DFT results

splitting of SiF2N(CH3)2* into N(CH3)2* and SiF2* on the tetragonal WSi2(112) surface with silicon as the outermost layer; rev-vdW-DF2; N-Si distance in the transition state (breaking bond) 2.54 Å; magnitude of the transition state's imaginary frequency (rigid slab) 76 cm-1; net Bader charge on the adsorbate in the transition state -0.67 e; zero-point correction to the forward barrier -0.04 eV
As2Se3 (arsenic(III) selenide) (C2/m), Ge_Se, at the 4i position with 3 As nearest neighbours, average bond length 2.64 Å, with elemental reservoirs; rev-vdW-DF2 with HSE06 band edges (remark: a lower state may be missing; not checked against measurements); formation energy with Fermi level in mid gap 1.38 eV; most stable charge with Fermi level in mid gap -2 e
amorphous In-Ga-Zn oxide (In:Ga:Zn = 4:2:3), O atom (bonded to 2 In and 1 Zn; to 2 In, 1 Ga and 1 Zn without the defect; 2.40 Å from the defect) at an O vacancy holding two H (charge 0; as two H on metals; the missing O was bonded to 2 In and 2 Ga; nearest metals Ga at 1.7 Å, Ga at 2.2 Å, In at 2.4 Å, In at 2.4 Å and Zn at 3.6 Å); HSE06 on r²SCAN geometries (remark: such values missed their lab check; a learned potential made the glass); quadrupole coupling C_Q of ¹⁷O 4.34 MHz
reaction Ru(CH2CHCHCH2)(PhEt)(g) + 12 HCOOH(g) → Ru(s) + 24 CO(g) + 20 H2(g), PhEt: ethylbenzene; r²SCAN+rVV10//rev-vdW-DF2 (remark: this method missed its lab check, putting depositions too far uphill); electronic reaction energy 32.05 eV; reaction free energy with each gas at 1 bar (200 °C) 6.33 eV; reaction free energy with each gas at 1 bar (300 °C) 2.05 eV; reaction free energy with each gas at 1 bar (400 °C) -2.26 eV
CF4 on fluorinated wurtzite ZnO(10-10) with 11.9 F/nm², molecularly adsorbed at 0.75 per nm²; r²SCAN+rVV10 (remark: not checked against measurements; the surface is metastable, as it has a lower form); adsorption energy (negative if bound) -0.33 eV
InGaZnO4 (R3m) with Si on 6.25% of the Ga sites (7.7×10²⁰ cm⁻³), crystal with Ga and Zn in separate layers, periodic array of neutral dopants, at the undoped r2SCAN lattice, no spin-orbit coupling; r²SCAN (remark: not checked against measurements); band velocity relative to the undoped band's (corrected for the array's band folding, at the Fermi surface) 1; spectral weight kept by the unfolded band (at the Fermi surface) 99 %; share of the band on Si (at the Fermi surface) 0.5 %; share of the band on the replaced atom before doping (at the Fermi surface) 1.0 %
single nickel atom on the (111) face of iridium; GGA-PBEsol (remark: the same calculation in r2SCAN+rVV10 missed its lab check on metal adatoms; functionals disagree on its spin); adsorption energy from the free atom (negative if bound) -4.622 eV
reactant complex (RC) for the abstraction RuCl2(CO)3(g) + H(g) → RuCl(CO)3(g) + HCl(g), spin-1/2 state; PW6B95-D3(BJ)//ωB97X-D3(BJ) (remark: not checked against measurements); enthalpy at 298 K relative to the separated reactants -132.3 kJ/mol
surface reaction SiClOCH(CH3)2(ad) → CH3CH(CH3)O(ad) + SiCl(ad) on Si-terminated TiSi2(021) (C49 phase, axis order a < c < b); rev-vdW-DF2 (remark: this method missed its lab check); activation barrier from the adsorbed reactant 0.39 eV
a-HfO2 on a-InGaZn4O7, O atom (bonded to 2 Zn at 2.02 to 2.12 Å, 1 Hf at 2.10 Å and 1 In at 2.34 Å; 2.7 Å from the defect's centre; 1.0 Å into the amorphous InGaZn4O7 from the interface) at an O vacancy with added F (charge +1; 0.3 Å into the amorphous InGaZn4O7 from the interface) in a stack; HSE06 ΔSCF (remark: atoms' shifts narrowly missed their lab check; one small model of the interface); core-level O 1s binding-energy shift (relative to the same atom without the defect) 0.49 eV
a 5-atom Ta cluster on monolayer 1T-HfS2, unreacted with the surface; r²SCAN+rVV10 (remark: this method missed its lab check; the program warned about an electronic state); energy of the heaped or upright form less the flat-lying form -1.04 eV
hexagonal 4H-RbTaO3, unstressed; r²SCAN+rVV10 (remark: not checked against measurements; the 4H hexagonal cell's phonons weren't tested); energy relative to the perovskite phase 321.9 meV per formula unit
Al2O3 (aluminium oxide) (R-3c), corundum-type, under pure shear stress along [0-111] on (01-12); r²SCAN; distance between the Al-O neighbours that the load stretches most (at 0% shear strain) 1.967 Å; distance between the Al-O neighbours that the load stretches most (at 1.4% shear strain) 1.971 Å; distance between the Al-O neighbours that the load stretches most (at 3.5% shear strain) 1.979 Å; distance between the Al-O neighbours that the load stretches most (at 7% shear strain) 1.998 Å; distance between the Al-O neighbours that the load stretches most (at 10.5% shear strain) 2.025 Å; distance between the Al-O neighbours that the load stretches most (at 14% shear strain) 2.067 Å
elementary step CH3C* + * → CH3* + C* on Co(0001); optB88-vdW//rev-vdW-DF2 (remark: the same calculation in rev-vdW-DF2 missed its lab check); activation barrier from the adsorbed reactant 1.76 eV
Cu(111) (clean surface), Cl atom (in Cl2HSi; bonded to Si; one of 2 alike) of reacted SiHCl3 (split into Cl2HSi (on Cu) and Cl (on Cu)), coverage 1.14 × 10¹⁴ cm⁻²; RPBE ΔSCF on r²SCAN+rVV10 geometries (remark: not checked against measurements; other products may be lower); core-level Cl 2p3/2 binding-energy shift (relative to Cl bonded to Si in gaseous SiHCl3, after adding the adsorbate-free surface's work function) -2.92 eV
dissociation of GeH2Br into GeH2 and Br in the gas phase; r²SCAN-D4//ωB97X-D3(BJ) (remark: not checked against measurements); bond dissociation energy at 0 K 2.74 eV